cassiterite (tin dioxide), Sn-site Os (Os_Sn), charge +3, spin 1/2, about D2h symmetry, nucleus: Sn with 6 O at 2.05 to 2.12 Å, 5.87 Å from the atom with the most spin, mean of 4 alike by DD-PBE0 on HSE06 geometries (remark: the isotropic part lacks core polarization) -> isotropic component of the tin-119 hyperfine tensor -14.5 MHz, axial component b of the tin-119 hyperfine tensor (A∥ = A_iso + 2b) -1.14 MHz